Calculated properties

GGA-PBEsol gives CaPdZnGa(11-20) [R3m] (slab thickness = 8.7 Å) a γ_surf of 1.09 J m-2. optPBE-vdW predicts that ZnBi2O6(11-20) [P-31m] (slab thickness = 10.9 Å) (remark: doubtful: it includes the strain energy of another functional's geometry) has a γ_surf of 0.93 J m-2. vdW-DF2 predicts that La8AgGa2(100) [C2/m] (slab thickness = 18.1 Å) (remark: doubtful: it includes the strain energy of another functional's geometry) has a γ_surf of 0.92 J m-2. PET-MAD-S 1.6+D3(BJ) (machine-learned potential) predicts that MgPdF6(10-10) [R-3] (slab thickness = 5.8 Å) has a γ_surf of 1.20 J m-2. PET-OMat-S (machine-learned potential) predicts that BaZn2Bi2(100) [I4/mmm] (slab thickness = 7.5 Å) has a γ_surf of 0.32 J m-2. GGA-PBEsol predicts that the (010) surface of BaCaCdPAs [Cmc21] (8.6 Å film) has a γ_surf of 0.73 J m-2. mBEEF predicts that the (11-20) surface of CaAuP [P63/mmc] (4.2 Å film) (remark: doubtful: it includes the strain energy of another functional's geometry) has a γ_surf of 0.90 J m-2. PET-OMAD-S+D3(BJ) (machine-learned potential) predicts that BeCd4SSe4(11-20) [R3m] (slab thickness = 8.2 Å) has a γ_surf of 0.50 J m-2. PBEsol+D3(BJ) predicts that CdHg2S2Se(010) [Cmc21] (slab thickness = 7.3 Å) (remark: doubtful: it includes the strain energy of another functional's geometry) has a γ_surf of 0.56 J m-2. optB86b-vdW predicts that rock-salt ZrN(110) (slab thickness = 9.7 Å) (remark: doubtful: it includes the strain energy of another functional's geometry) has a γ_surf of 2.94 J m-2. TM gives MgZrPdZn(110) [F-43m] (slab thickness = 18.3 Å) (remark: doubtful: it includes the strain energy of another functional's geometry) a γ_surf of 1.74 J m-2. r²SCAN gives the (110) surface of V3W3N4 [P4mm] (8.2 Å film) a γ_surf of 1.84 J m-2. r²SCAN predicts that FePt3Cu2(010) [Cmmm] (slab thickness = 5.8 Å) has a γ_surf of 2.14 J m-2. r2SCAN+SOC gives Y3PdAg2(11-20) [P-3m1] (slab thickness = 10.0 Å) (remark: doubtful: it includes the strain energy of another functional's geometry) a γ_surf of 1.06 J m-2. WC predicts that YPd2Ga(110) [Pnma] (slab thickness = 7.6 Å) (remark: doubtful: it includes the strain energy of another functional's geometry) has a γ_surf of 1.44 J m-2. SevenNet-0 (machine-learned potential) gives the (11-20) surface of Co3Ni2 [R-3m] (7.3 Å film) a γ_surf of 2.19 J m-2.